1. TaZrScO$_{6}$ (space group P4$_{2}$nm): WC theoretical E$_{g}$^dir 3.316 eV
2. AlGaS$_{3}$ (space group Pnma), (010) surface, film 3.6 angstroms in thickness: HISS theoretical E$_{g}$^dir 4.278 eV
3. ordered CdSn$_{0.5}$Si$_{0.5}$As$_{2}$ (space group I$\bar{4}$), (100) surface, film 9.0 angstroms in thickness: HSE06 theoretical E$_{g}$^dir 1.126 eV
4. ordered Cd$_{0.6}$Zn$_{0.4}$Se$_{0.4}$Te$_{0.6}$ (space group Imm2), (100) surface, film 8.7 angstroms in thickness: SCAN+rVV10 theoretical E$_{g}$^dir 1.567 eV